First-principles data

Calculations on (NH4)2ReCl6 (Fm-3m) with HSE06 yield a calculated E_gap of 2.74 eV. Calculations on Cs2Li14Pb3O14 (Immm) with r2SCAN yield a first-order pressure coefficient of the electronic gap of 62.3 meV/GPa, a calculated ∂E_g/∂(ln V) of -4.95 eV, a calculated direct-gap volume deformation potential a_V of -4.80 eV and an inverse volume compressibility of 79.5 GPa. With r2SCAN, we obtain for Ca3Ni2PdPt6 (R-3m) a cell volume per atom of 17.6 Å^3/atom. With r2SCAN, we obtain for barium hexafluorostannate (BaSnF6) (R-3m) a shortest Sn–F bond length of 1.97 Å and a shortest Ba–F bond length of 2.79 Å. With r2SCAN, we obtain for bismuth metaphosphate (BiP3O9) (P2_1/c) a m_h* at 3° from [10−1] of 1.6 mₑ, a hole effective mass at 23° from the normal to the bc plane of 1.8 mₑ and a hole effective mass along b of 10 mₑ. With r²SCAN+rVV10, we obtain for CrH2C4PO4 (Cmce) a net magnetization of 0.00 μB per atom. Calculations on BiCu5S4 (Pmmn) with r2SCAN yield a shortest Cu–S bond length of 2.20 Å and a shortest Bi–S bond length of 2.64 Å. With r²SCAN+rVV10, we obtain for NaSrBiSe3 (P2_1/m) a calculated E_gap of 1.93 eV.